DFT results

When cadmium monosulfide (CdS) in R3m, #160 is calculated with r2SCAN+rVV10 and r2SCAN, the hole polaron mass is 1.5 m_e.
When CaMgIn<sub>4</sub>S<sub>8</sub> in R3m, #160 is calculated with r2SCAN meta-GGA, the hole polaron mass is 1.9 m_e.
We ran r2SCAN+rVV10 and r2SCAN on ZnBeTe2 in I-42d and found that its hole polaron mass is 0.49 m_e.
We ran r2SCAN meta-GGA on ZnTiN2 in I-42d and found that its hole polaron mass is 1.4 m_e.
We ran r2SCAN meta-GGA on Zn3TeS2 in Cc and found that its hole polaron mass is 0.69 m_e.
When ordered Mg<sub>0.8</sub>Zn<sub>0.2</sub>Se in R3m, #160 is calculated with r2SCAN+rVV10 and r2SCAN, the hole polaron mass is 2.1 m_e.
We ran r2SCAN meta-GGA on CsTe<sub>2</sub>O<sub>6</sub> in R-3m, #166 and found that its hole polaron mass is 1.4 m_e.
We ran r2SCAN meta-GGA on ordered CuIn<sub>0.75</sub>Al<sub>0.25</sub>Se<sub>2</sub> in P1, #1 and found that its hole polaron mass is 0.72 m_e.
We ran r2SCAN meta-GGA on cadmium silicon diphosphide (CdSiP<sub>2</sub>) in I-42d, #122 and found that its hole polaron mass is 0.40 m_e.
When ordered AgGaTe<sub>1.5</sub>S<sub>0.5</sub> in C2, #5 is calculated with r2SCAN+rVV10 and r2SCAN, the hole polaron mass is 0.34 m_e.
When ordered AgIn<sub>0.5</sub>Al<sub>0.5</sub>Te<sub>2</sub> in I-4, #82 is calculated with r2SCAN+rVV10 and r2SCAN, the hole polaron mass is 0.48 m_e.
We ran r2SCAN meta-GGA on AgInZrS4 in Imma and found that its hole polaron mass is 0.95 m_e.